| formula | space group | theory | result |
|---|---|---|---|
| Tc2Sr2Ge2N | C2/m, #12 | r2SCAN | zz component of the Sr electric-field-gradient tensor in its principal axis system -2.54 ×10²¹ V/m²; EFG asymmetry (Sr) 0.00; Sr quadrupolar coupling constant CQ (absolute value) 18.7 MHz; highest ν_NQR(Sr) 3.12 MHz; zz component of the Tc electric-field-gradient tensor in its principal axis system -6.50 ×10²¹ V/m²; EFG asymmetry (Tc) 0.11 |
| In2GeI8 | C2/m, #12 | r2SCAN+rVV10 | zz component of the In electric-field-gradient tensor in its principal axis system -4.96 ×10²¹ V/m²; EFG asymmetry (In) 0.91; In quadrupolar coupling constant CQ (absolute value) 92.6 MHz; highest ν_NQR(In) 14.3 MHz; zz component of the Ge electric-field-gradient tensor in its principal axis system 2.15 ×10²¹ V/m²; EFG asymmetry (Ge) 0.32 |
| Tl3Na2RbI6 | C2/m, #12 | r2SCAN+rVV10 | zz component of the Rb electric-field-gradient tensor in its principal axis system -1.86 ×10²¹ V/m²; EFG asymmetry (Rb) 0.99; Rb quadrupolar coupling constant CQ (absolute value) 6.01 MHz; highest ν_NQR(Rb) 3.46 MHz; zz component of the Na electric-field-gradient tensor in its principal axis system -0.29 ×10²¹ V/m²; EFG asymmetry (Na) 0.28 |
| BeFr2Te2 | Ibam, #72 | r2SCAN+rVV10 | zz component of the Te electric-field-gradient tensor in its principal axis system -16.0 ×10²¹ V/m²; EFG asymmetry (Te) 0.44 |
| SnY2Te | P4/mmm, #123 | r2SCAN+rVV10 | zz component of the Sn electric-field-gradient tensor in its principal axis system -1.57 ×10²¹ V/m²; EFG asymmetry (Sn) 0.00; zz component of the Te electric-field-gradient tensor in its principal axis system -5.09 ×10²¹ V/m²; EFG asymmetry (Te) 0.00 |
| B11 ZrAg | P4/nmm | r2SCAN | zz component of the Zr electric-field-gradient tensor in its principal axis system -1.51 ×10²¹ V/m²; EFG asymmetry (Zr) 0.00; Zr quadrupolar coupling constant CQ (absolute value) 6.44 MHz; highest ν_NQR(Zr) 1.93 MHz; zz component of the Ag electric-field-gradient tensor in its principal axis system -3.20 ×10²¹ V/m²; EFG asymmetry (Ag) 0.00 |
| Au6BaSi2 | P4/mmm, #123 | r2SCAN | zz component of the Ba electric-field-gradient tensor in its principal axis system 3.52 ×10²¹ V/m²; EFG asymmetry (Ba) 0.00; Ba quadrupolar coupling constant CQ (absolute value) 20.1 MHz; highest ν_NQR(Ba) 10.0 MHz; zz component of the Si electric-field-gradient tensor in its principal axis system -1.36 ×10²¹ V/m²; EFG asymmetry (Si) 0.00 |
| ZrYPSe | R3m, #160 | r2SCAN | zz component of the Y electric-field-gradient tensor in its principal axis system -0.68 ×10²¹ V/m²; EFG asymmetry (Y) 0.00; zz component of the Zr electric-field-gradient tensor in its principal axis system -0.18 ×10²¹ V/m²; EFG asymmetry (Zr) 0.00; Zr quadrupolar coupling constant CQ (absolute value) 0.775 MHz; highest ν_NQR(Zr) 0.233 MHz |
| Mo3CsSe3 | P6_3/m, #176 | r2SCAN+rVV10 | zz component of the Cs electric-field-gradient tensor in its principal axis system 6.52 ×10²¹ V/m²; EFG asymmetry (Cs) 0.00; Cs quadrupolar coupling constant CQ (absolute value) 0.541 MHz; highest ν_NQR(Cs) 0.116 MHz; zz component of the Mo electric-field-gradient tensor in its principal axis system -6.63 ×10²¹ V/m²; EFG asymmetry (Mo) 0.68 |
| CuPd2Ca2 | C2/c, #15 | r2SCAN | zz component of the Ca electric-field-gradient tensor in its principal axis system 2.35 ×10²¹ V/m²; EFG asymmetry (Ca) 0.52; Ca quadrupolar coupling constant CQ (absolute value) 2.31 MHz; highest ν_NQR(Ca) 0.482 MHz; zz component of the Pd electric-field-gradient tensor in its principal axis system -12.2 ×10²¹ V/m²; EFG asymmetry (Pd) 0.98 |
| VFeEu2O6 | P2_1/c, #14 | r2SCAN+U | zz component of the Fe electric-field-gradient tensor in its principal axis system 1.67 ×10²¹ V/m²; EFG asymmetry (Fe) 0.27; zz component of the V electric-field-gradient tensor in its principal axis system 5.57 ×10²¹ V/m²; EFG asymmetry (V) 0.30; V quadrupolar coupling constant CQ (absolute value) 7.00 MHz; highest ν_NQR(V) 1.49 MHz |
| AuRuSr2N | P4/mmm, #123 | r2SCAN | zz component of the Sr electric-field-gradient tensor in its principal axis system -9.60 ×10²¹ V/m²; EFG asymmetry (Sr) 0.32; Sr quadrupolar coupling constant CQ (absolute value) 70.8 MHz; highest ν_NQR(Sr) 11.7 MHz; zz component of the Ru electric-field-gradient tensor in its principal axis system -25.2 ×10²¹ V/m²; EFG asymmetry (Ru) 0.00 |
| AlTiIr2 | I4/mmm, #139 | r2SCAN | zz component of the Ti electric-field-gradient tensor in its principal axis system -0.30 ×10²¹ V/m²; EFG asymmetry (Ti) 0.00; Ti quadrupolar coupling constant CQ (absolute value) 1.77 MHz; highest ν_NQR(Ti) 0.378 MHz; zz component of the Al electric-field-gradient tensor in its principal axis system 0.24 ×10²¹ V/m²; EFG asymmetry (Al) 0.00 |
| InMgY | P6_3/mmc, #194 | r2SCAN | zz component of the In electric-field-gradient tensor in its principal axis system -5.85 ×10²¹ V/m²; EFG asymmetry (In) 0.00; In quadrupolar coupling constant CQ (absolute value) 109 MHz; highest ν_NQR(In) 18.2 MHz |
| Ga3Ru4B2 | P4/mmm, #123 | r2SCAN | zz component of the B electric-field-gradient tensor in its principal axis system -0.51 ×10²¹ V/m²; EFG asymmetry (B) 0.52; B quadrupolar coupling constant CQ (absolute value) 0.499 MHz; highest ν_NQR(B) 0.261 MHz |
| CaScAlSiO6 | P21/c | r2SCAN | zz component of the Si electric-field-gradient tensor in its principal axis system -1.92 ×10²¹ V/m²; EFG asymmetry (Si) 0.34 |